PBEsol + Landauer transport predicts that the bcc tungsten (001) junction containing 3.3 oxygen atoms per square nanometre at the interface (from bottom to top, no twist between close-packed directions) (remark: the same calculation in r2SCAN missed its lab check on sharp joins of pure metals; an idealized interface) has an AR of 0.518 fΩ m², a ⟨R⟩, average electron reflection probability of 33.2 % and a Landauer G/A of 0.6405 ×10¹⁵ S/m².
LAK + Landauer transport predicts that the fcc Cu(111) / 15.1 O atoms per nm² / fcc Cu(111) junction (listed from the bottom up, close-packed rows parallel, the two leads aligned) (remark: the same calculation in r2SCAN missed its lab check on sharp joins of pure metals; an idealized interface) has an AR of 2.35 fΩ m², a ⟨R⟩, average electron reflection probability of 72.4 % and a Landauer G/A of 0.3085 ×10¹⁵ S/m².
r2SCAN + Landauer transport gives the (41-53) twin boundary in WC-type WC (remark: this method missed its lab check on pure metals' clean boundaries) an AR of 6.10 fΩ m², a ⟨R⟩, average electron reflection probability of 62.6 % and a Landauer G/A of 0.1026 ×10¹⁵ S/m².
r2SCAN + Landauer transport gives the Σ3 (110) twist grain boundary in fcc Au (remark: this method missed its lab check) an AR of 0.286 fΩ m², a ⟨R⟩, average electron reflection probability of 20.5 % and a Landauer G/A of 0.7176 ×10¹⁵ S/m².
PBEsol + Landauer transport gives the V(110)/W(110) bcc–bcc metal junction (stacking from bottom to top, 9:8 coincidence cell, strain ≤ 0.1%, close-packed rows rotated by 19° from one crystal to the next) (remark: the same calculation in r2SCAN missed its lab check; an idealized interface; its magnetic state is unsure) an AR of 1.29 fΩ m², a mean probability of electron backscattering into the lower V for incidence from that side of 77.5 %, a mean reflection coefficient for electrons arriving from the top W layer of 45.9 % and a Landauer G/A of 0.4793 ×10¹⁵ S/m².
r2SCAN + Landauer transport gives the (11-25) symmetric tilt grain boundary about the [1-100] axis in hcp Zr (remark: this method missed its lab check; may depend on the cell's size; the boundary changed form in its last relaxation) an AR of 3.48 fΩ m², a ⟨R⟩, average electron reflection probability of 66.5 % and a Landauer G/A of 0.1910 ×10¹⁵ S/m².
LAK + Landauer transport predicts that the Σ97 (5 5 12)[1-10] symmetric tilt grain boundary in bcc Ta (remark: the same calculation in r2SCAN missed its lab check; may depend on the cell's size) has an AR of 0.698 fΩ m², a ⟨R⟩, average electron reflection probability of 53.5 % and a Landauer G/A of 0.7675 ×10¹⁵ S/m².
PBEsol + Landauer transport gives the L12 Al3Sc(111) / one sheet of h-BN / L12 Al3Sc(111) junction (listed from the bottom up, matched at 3:16:3 surface cells, each crystal's close-packed rows turned from the last one's by 30° then 30°, the two leads aligned, taking the sheet's zigzag rows) (remark: the same calculation in r2SCAN missed its lab check on sharp joins of pure metals; an idealized interface) an AR of 24.2 fΩ m², a ⟨R⟩, average electron reflection probability of 93.0 % and a Landauer G/A of 0.03850 ×10¹⁵ S/m².
r2SCAN + Landauer transport gives the (22-47) twin GB in TaN (WC prototype) (remark: this method missed its lab check on pure metals' clean boundaries; a lower structure may exist; sensitive to the cell, as the crystal has few channels; may not be converged) an AR of 70.6 fΩ m², a ⟨R⟩, average electron reflection probability of 65.2 % and a Landauer G/A of 0.009245 ×10¹⁵ S/m².
LAK + Landauer transport gives the (10-16) symmetric tilt grain boundary about the [1-210] axis in hcp Hf (remark: the same calculation in r2SCAN missed its lab check) an AR of 3.14 fΩ m², a ⟨R⟩, average electron reflection probability of 63.3 % and a Landauer G/A of 0.2013 ×10¹⁵ S/m².
LAK + Landauer transport predicts that the D022 Al3Ti(112) / 7 atomic planes of N-terminated rock-salt TiN(111) / D022 Al3Ti(112) junction (lowest layer named first, shared in-plane supercell holding 3:10:3 surface cells, peak strain 2.9%, angle between close-packed rows across the lower interface 28°, across the upper 28°, metal on both sides oriented alike) (remark: the same calculation in r2SCAN missed its lab check on sharp joins of pure metals; an idealized interface; a lower structure may exist) has an AR of 6.75 fΩ m², a ⟨R⟩, average electron reflection probability of 77.8 % and a Landauer G/A of 0.1153 ×10¹⁵ S/m².